Computed values

Formula & System & Method & Remark & Arrhenius activation energy of the reaction from the adsorbed state (400 °C) [eV] & Log10 of the rate constant of the reaction from the adsorbed state in s⁻¹ (400 °C) & Log10 of the reverse rate constant in s⁻¹ (400 °C) & Log10 of the reaction probability per collision (400 °C) \\
\hline
a-Si3N4 slab terminated by NH2 (4.3 nm⁻²) and NH (4.3 nm⁻²) & reaction N-H* + MoO2Cl2 → N-MoO2Cl* + HCl at a full inhibitor layer of acetylacetone (enol) (bound by Hacac + NH2* → C5H7O2* + NH3; 3.4 per nm²), less one molecule per cell,, 1.16 nm² supercell, gas pressure 10 Pa & transition-state theory on rev-vdW-DF2//r²SCAN+rVV10 & not checked against measurements; its edge-sharing tetrahedra may be unusually reactive; one patch of a glass that a learned potential made; the slab has a lower form; with estimated vibrations & 1.19 & 4.3 & 11.6 & -8.0 \\